First-principles data

[r²SCAN] zinc at a Σ5 (001) twist boundary in body-centered cubic molybdenum, substituting for Mo, 1.01 solute atoms per nm²: minimum Zn-Mo distance = 2.56 Å, Zn solute Bader net charge = -0.34 e, solute-induced expansion normal to the boundary (relative to the clean boundary) = -0.01 Å